DFT results

## AlIn$_{5}$Sb$_{4}$As$_{2}$ (#156)
PET-MAD-S 1.6 (machine-learned potential) results
remark: without LO-TO splitting
highest zone-center phonon: 316 cm-1

## HgPb$_{4}$S$_{5}$ (#166)
PET-MAD-S 1.6 (machine-learned potential) results
formation energy: -0.58 eV/atom

## La2Cr4SiGe3C2 (I4mm)
MACE-MPA-0 (machine-learned potential) results
formation energy: -0.39 eV/atom

## Bi$_{2}$Os (#58)
DFT (PBEsol) results
remark: without LO-TO splitting
highest zone-center phonon: 178 cm-1

## Zn$_{4}$CdS$_{3}$Te$_{2}$ (#160), (11-20) biaxial strain, ε = -0.75%
Stillinger-Weber (force field) results
lowest optical phonon at the zone centre (negative if imaginary): 42.35 cm⁻¹

## Y2Ni2Te (P-6m2)
r2SCAN meta-GGA results
formation energy: -0.87 eV/atom

## WGaAl2 (I4/mmm)
r2SCAN meta-GGA results
volume: 14.9 Å³/atom

## CuLaAg$_{2}$ (#216)
r2SCAN meta-GGA results
computed band gap: 0.00 eV